First-principles data

When rhombohedral ordered In0.625Ga0.375P (space group R3m) is calculated with CAM-B3LYP (remark: doubtful: differences from other cells or methods may come from unequal k-meshes, smearings or other settings), the calculated max. energy gap near EF is 4.029 eV and the calculated gap between the highest occupied and lowest unoccupied levels is 4.029 eV. When a substitutional Ge impurity at the O site (2-fold site) in palmierite-type Ba3Nb2O8 (space group R-3m) (substituted fraction x = 1/32) is calculated with HISS, the calculated max. energy gap near EF is 2.296 eV, the calculated gap between the highest occupied and lowest unoccupied levels is 2.296 eV, the total magnetic moment per cell is 2 μB and the max. atomic spin moment ms is 0.653 μB. When a substitutional Te impurity at the Se site in monoclinic Ag2HgSiS2Se2 (space group C2) (substituted fraction x = 1/8) is calculated with HISS, the calculated max. energy gap near EF is 1.473 eV and the calculated gap between the highest occupied and lowest unoccupied levels is 1.473 eV. We ran DFT-HSE06 on a neutral vacancy on the Br sublattice in trigonal YTlGeBr6 (space group P312) (27-atom host supercell) and found that its calculated max. energy gap near EF is 1.728 eV, its calculated gap between the highest occupied and lowest unoccupied levels is 1.715 eV, its total magnetic moment per cell is 1 μB and its max. atomic spin moment ms is 0.394 μB. We ran DFT-HSE06 on a neutral vacancy on the Si sublattice in trigonal K2Mg2Si2O7 (space group P-31m) (39-atom host supercell) and found that its calculated max. energy gap near EF is 2.944 eV, its calculated gap between the highest occupied and lowest unoccupied levels is 0.000 eV, its total magnetic moment per cell is 4 μB and its max. atomic spin moment ms is 0.900 μB. When a neutral Se-on-Sn antisite in SnPt2S4Se2 (space group P3m1) (36-atom cell) is calculated with HISS, the calculated max. energy gap near EF is 1.512 eV and the calculated gap between the highest occupied and lowest unoccupied levels is 1.512 eV. We ran DFT-HSE06 on a substitutional Hf impurity at the Ca site (site 2 of 3) in breyite (CaSiO3) (space group P-1) (substituted fraction x = 1/6) and found that its calculated max. energy gap near EF is 4.666 eV, its calculated gap between the highest occupied and lowest unoccupied levels is 0.896 eV, its total magnetic moment per cell is 1.999 μB and its max. atomic spin moment ms is 0.799 μB. We ran DFT-PBEsol on a substitutional Fe impurity at the Mn site in monoclinic Mg5MnS6 (space group C2/m) (substituted fraction x = 1/4) (remark: doubtful) and found that its calculated max. energy gap near EF is 0.618 eV.